DFT results

Ba2MgGa2P4 (C2/m), lithium-on-magnesium substitution (Li_{Mg}) / r2SCAN with HSE06 band edges / transition level above valence band (+1/-1) 0.59 eV / transition level below conduction band (+1/-1) 0.33 eV
CuAuAl4 (P4/mmm), (100)-oriented surface, top layer a half layer of CuAl2, then AuAl2 / DFT-r2SCAN / outer atoms move out from slab middle (Cu) -0.11 Å / outer atoms move out from slab middle (Al) -0.15 Å
BaSi2O4(OH)2·2H2O (P2_1/c), (100)-oriented surface, top layer H, then a half layer of O2H2 and OH / DFT-r2SCAN / surface energy 0.34 J/m2
CsTi2Cl7 (P2_1/m), (001)-oriented surface, top layer CsCl3, then Ti2Cl / r2SCAN+U+rVV10 / filled surface states above valence top 0.14 eV / tensile surface stress averaged over directions 0.1 N/m